Formula & Space group & Theory & Formation energy [eV/atom] \\
\hline
AlAs2B7P6 & P3m1 & GGA-PBEsol & -0.23 \\